| Compound | Space group | Method | Bulk modulus B [GPa] | lab value |
|---|---|---|---|---|
| calciotantite (CaTa₄O₁₁) | - | r²SCAN+rVV10 | 189 | - |
| FeCo₂Sn₃ | Pmma | r²SCAN | 102 | - |
| Mo₆FeNi₃N₂ | P2₁ | r²SCAN | 279 | - |
| Li₂CdI₄ | I4̄2m | r²SCAN+rVV10 | 14 | - |
| UMoC₂ | Pnma | r²SCAN | 246 | - |
| CaCuSeF | P4/nmm | r²SCAN+rVV10 | 78 | - |
| ScCo₂Sn₂ | Pmmn | r²SCAN | 97 | - |
| Cs3Cu3P2 | R-3m | r²SCAN | 24 | - |
| LuAgSn | P6̄2m | r²SCAN | 84 | - |
| SrCeO3 | R3c | r²SCAN | 115 | SrCeO3 (orthorhombic perovskite): bulk modulus 110.1 GPa (second-order Birch-Murnaghan fit, high-pressure powder diffraction) |
| Zr₂Ir | I4/mcm | r²SCAN | 140 | - |
| Mg₄MnB₁₀ | P6/mmm | r²SCAN | 160 | - |